Calculated properties

## hydrogen-passivated (2×1) reconstruction of the silicon (001) surface, outside the reaction site, reaction SiH3CH3(g) → SiH2CH3* + H* (dissociative adsorption) at the two atoms of one dimer (bare Ge and bare Ge), 2.36 nm² cell
ωB97M-V//r2SCAN+rVV10 results
remark: not checked against measurements
adsorption energy before reaction (negative if bound): -0.53 eV
E_rxn (product vs. separated reactants): -2.00 eV

## α-cristobalite SiO2(101) with 4.9 single silanols per nm², etch step (*O)3Si(NH2) + HCl(g) → (*O)3SiCl + NH3(g) (HCl replacing NH2), 1.63 nm² cell
HSE06-D3(BJ)//r2SCAN+rVV10 with a CCSD(T) cluster correction results
remark: not checked against measurements; a lower adsorbed state, with the proton already passed, may exist
reactant adsorption energy (negative if bound): -0.49 eV

## H-terminated AlN(0001) apart from the reaction site, reaction H2(g) + C2H5* → H* + C2H6(g) (exchange with a surface group; the molecule's H atom bonds to the surface group's C atom, and the rest of the molecule stays on the surface) at a surface Al atom, H on three top atoms in four, a neighbouring Al bears H, 1.00 nm² cell
HSE06-D3(BJ)//r2SCAN+rVV10 results
remark: not checked against measurements
adsorption energy before reaction (negative if bound): -0.40 eV
reaction energy after desorption of the gaseous product, relative to the separated reactants: 0.17 eV
E_rxn with the gaseous product still adsorbed, relative to the separated reactants: -0.19 eV
energy of desorption of the gaseous product: 0.36 eV

## H-terminated Si(110), reaction SnCl2(g) + H* → SnHCl2* (insertion in a surface bond) at a surface Si atom, 1.25 nm² cell
r2SCAN+rVV10 results
remark: not checked against measurements
reactant adsorption energy (negative if bound): -0.58 eV
energy change on forming the product from the separated reactants: -0.47 eV

## InP(001) 2×2 surface under H coverage, reaction Al(CH3)3(g) + H* → Al(CH3)2* + CH4(g) (exchange with a surface group; the molecule's C atom bonds to the surface group's H atom, and the rest of the molecule stays on the surface) at a surface P atom, one H on each dimer, 1.39 nm² cell
rev-vdW-DF2//r2SCAN+rVV10 results
remark: not checked against measurements
adsorption energy before reaction (negative if bound): -0.97 eV
reaction energy after desorption of the gaseous product, relative to the separated reactants: -0.93 eV
E_rxn with the gaseous product still adsorbed, relative to the separated reactants: -1.10 eV
energy of desorption of the gaseous product: 0.17 eV

## clean monoclinic ZrO2(-111) surface, etch step CH2F2(g) → CH2F (on 1 O) + F (on 1 Zr) (CH2F2 breaking its C-F bond), 1.33 nm² cell
rev-vdW-DF2//r2SCAN+rVV10 results
remark: not checked against measurements
reactant adsorption energy (negative if bound): -0.67 eV
energy of reaction (infinitely separated reactants to product): -1.95 eV

## fluorinated anatase TiO2(001), with 4.7 terminal F per nm², etch step HCl(g) → Cl (on 1 Ti) + H (on 1 O) (HCl splitting its H-Cl bond, starting over Ti and O), 1.28 nm² cell
rev-vdW-DF2//r2SCAN+rVV10 results
remark: not checked against measurements
adsorption energy before reaction (negative if bound): -0.17 eV
product energy with respect to the separated reactants: -0.43 eV

## clean GaN(000-1) surface with gallium adatoms in a (2×2) arrangement, reaction N2H4(g) → NH2* + NH2* (dissociative adsorption; NH2 goes to the N rest atom and NH2 to the Ga adatom) at an adatom and the nearest rest atom (bare Ga and bare N), 1.05 nm² cell
HSE06-D3(BJ)//r2SCAN+rVV10 results
remark: not checked against measurements
adsorption energy before reaction (negative if bound): -1.90 eV
E_rxn (product vs. separated reactants): -3.05 eV

## (110) surface of ZnF2, ligand transfer F* + Al(CH3)3 → CH3* + AlF(CH3)2, which hands CH3 to a top Zn atom (originally bonded to 5 F), 1.65 nm² cell
HSE06-D3(BJ)//r2SCAN+rVV10 results
remark: not checked against measurements
adsorption energy before reaction (negative if bound): -1.57 eV
ΔEr from isolated reactants to desorbed products: 0.13 eV

## amorphous HfO2 with 6.7 F/nm², etch step *HfF5 + HCl(g) → *HfF5-Cl + H (on 1 O) (HCl splitting its H-Cl bond), at a site where one Hf atom starts bonded to F at 1.89, F at 2.06, F at 2.09, F at 2.15, F at 2.16, O at 1.96 Å, 1.19 nm² cell
rev-vdW-DF2//r2SCAN+rVV10 results
remark: not checked against measurements; one patch of a glass that a learned potential made; one site of one small amorphous model; the surface is metastable, as it has a lower form
adsorption energy before reaction (negative if bound): -0.32 eV
product energy with respect to the separated reactants: -0.19 eV

## Ru(0001) at zero adsorbate coverage, etch step HF(g) → F (on 3 Ru) + H (on 3 Ru) (HF breaking its H-F bond), 1.01 nm² cell
rev-vdW-DF2//r2SCAN+rVV10 results
remark: not checked against measurements
adsorption energy before reaction (negative if bound): -0.20 eV
product energy with respect to the separated reactants: -0.90 eV

## amorphous InGaZnO4 with 6.9 OH/nm², reaction O-SnBr3* + H2O → O-SnBr2(OH)* + HBr (co-reactant's ligand exchange; following O-H* + SnBr4 → O-SnBr3* + HBr; the grafted Sn is bonded to two O of the surface), 1.16 nm² cell
RPBE//r2SCAN+rVV10 results
remark: not checked against measurements; one patch of a glass that a learned potential made
adsorption energy before reaction (negative if bound): -0.25 eV
reaction energy after desorption of the gaseous product, relative to the separated reactants: 1.32 eV
reaction energy from separated reactants to separated products, best site found: 0.57 eV
E_rxn with the gaseous product still adsorbed, relative to the separated reactants: 1.33 eV
energy of desorption of the gaseous product: -0.01 eV

## β-Si3N4(0001) with surface densities of 6.0 NH2/nm² and 6.0 NH/nm², etch step (*N)2(*NH)Si(NH2) + HF(g) → (*N)(*NH)SiF(NH2) + *NH (HF breaking the Si-N back bond (to *N), with a neighbouring group of the surface as the proton's relay), 1.50 nm² cell
ωB97M-V//r2SCAN+rVV10 results
remark: not checked against measurements
adsorption energy before reaction (negative if bound): -0.62 eV

## H-Ge(110) surface with each top Ge atom singly terminated, etch step (*Ge)(*GeH)2GeH + MeOH(g) → (*Ge)(*GeH)2Ge(OCH3) + H2(g) (MeOH replacing H), 1.36 nm² cell
r2SCAN+rVV10 results
remark: not checked against measurements
reactant adsorption energy (negative if bound): -0.23 eV
relative energy of the separated products (separated reactants = 0): -0.16 eV
energy of reaction from infinitely separated reactants to surface-bound products prior to desorption: -0.19 eV
desorption energy E_des of the volatile product: 0.03 eV

## hydrogen-terminated InN(0001) surface, reaction GaH(g) + H* → GaH2* (insertion in a surface bond) at a surface In atom, H on three top atoms in four, 1.30 nm² cell
HSE06-D3(BJ)//r2SCAN+rVV10 results
remark: not checked against measurements
adsorption energy before reaction (negative if bound): -2.57 eV

## SiC (4H polytype, (0001) surface, each top Si singly H-terminated), etch step (*C)3SiH + HCl(g) → (*C)3SiCl + H2(g) (HCl replacing H), 0.98 nm² cell
HSE06-D3(BJ)//r2SCAN+rVV10 with a ωB97M-V cluster correction results
remark: not checked against measurements; on the hexagonally stacked one of this polytype's two terraces
reactant adsorption energy (negative if bound): -0.13 eV
relative energy of the separated products (separated reactants = 0): -0.98 eV
energy of reaction from infinitely separated reactants to surface-bound products prior to desorption: -1.03 eV
desorption energy E_des of the volatile product: 0.05 eV

## clean Si(001)-2×1, with one Ga atom in the nearest like top site that isn't bonded to the site, reaction GeH4(g) → GeH3* + H* (dissociative adsorption) at the two atoms of one dimer (bare Si and bare Si), 2.36 nm² cell
RPBE//r2SCAN+rVV10 results
remark: not checked against measurements
adsorption energy before reaction (negative if bound): 0.04 eV
E_rxn (product vs. separated reactants): -1.81 eV

## clean GaN(10-10), with one In atom in the nearest like top site that isn't bonded to the site, reaction NH3(g) → NH2* + H* (dissociative adsorption; NH2 goes to the Ga atom and H to the N atom) at two bonded surface atoms (bare Ga and bare N), 1.32 nm² cell
rev-vdW-DF2//r2SCAN+rVV10 results
remark: not checked against measurements; the adsorbed state is at another site
adsorption energy before reaction (negative if bound): -1.53 eV

## H-covered In0.5Ga0.5P(001)-2×2, reaction Al(CH3)3(g) + H* → Al(CH3)2* + CH4(g) (exchange with a surface group; the molecule's C atom bonds to the surface group's H atom, and the rest of the molecule stays on the surface) at a surface P atom, one H on each dimer, 1.28 nm² cell
r2SCAN+rVV10 results
remark: not checked against measurements; one random arrangement of the alloy
adsorption energy before reaction (negative if bound): -1.15 eV
reaction energy after desorption of the gaseous product, relative to the separated reactants: -0.94 eV
E_rxn with the gaseous product still adsorbed, relative to the separated reactants: -1.21 eV
energy of desorption of the gaseous product: 0.27 eV

## bare wurtzite ZnO(10-10), etch step CF4(g) → CF3 (on 1 O) + F (on 2 Zn) (CF4 breaking its C-F bond), 1.34 nm² cell
rev-vdW-DF2//r2SCAN+rVV10 results
remark: not checked against measurements
reactant adsorption energy (negative if bound): -0.21 eV
energy of reaction (infinitely separated reactants to product): -1.42 eV

## W(110) surface, no adsorbates or surface termination groups, reaction CoCp(CO)2 → Co(C5H5)(CO)* + CO* (dissociative adsorption), 1.13 nm² cell
r2SCAN+rVV10 results
remark: not checked against measurements
adsorption energy before reaction (negative if bound): -4.69 eV
E_rxn (product vs. separated reactants): -4.98 eV
reaction energy at the most stable site found, from separated reactants to product: -5.42 eV

## unpassivated, adsorbate-free Ge(001) surface, 2×1, reaction BH3(g) → BH2* + H* (dissociative adsorption; BH2 goes to the Ge atom and H to the Sn atom) at neighbouring atoms of two dimers in one row (bare Ge and bare Sn), 2.56 nm² cell
rev-vdW-DF2//r2SCAN+rVV10 results
remark: not checked against measurements
adsorption energy before reaction (negative if bound): -1.19 eV
E_rxn (product vs. separated reactants): -0.50 eV
reaction energy at the most stable site found, from separated reactants to product: -1.07 eV

## hydroxylated (0001) surface of α-Al2O3 with a bridging OH density of 15.3 nm⁻², reaction O-H* + Ru(EtCp)(dmpd) → O-Ru(EtCp)* + Hdmpd (first ligand exchange; dmpd = 2,4-dimethylpentadienyl), 1.37 nm² cell
ωB97M-V//r2SCAN+rVV10 results
remark: not checked against measurements
adsorption energy before reaction (negative if bound): -1.15 eV
reaction energy after desorption of the gaseous product, relative to the separated reactants: 0.80 eV
reaction energy from separated reactants to separated products, best site found: 0.41 eV
E_rxn with the gaseous product still adsorbed, relative to the separated reactants: 1.17 eV

## bare Rh(111), etch step CHF3(g) → CHF2 (on 1 Rh) + F (on 1 Rh) (CHF3 breaking its C-F bond), 0.99 nm² cell
r2SCAN+rVV10 results
remark: not checked against measurements; r2SCAN+rVV10's magnetism here may be an artefact
adsorption energy before reaction (negative if bound): -0.30 eV
product energy with respect to the separated reactants: -0.35 eV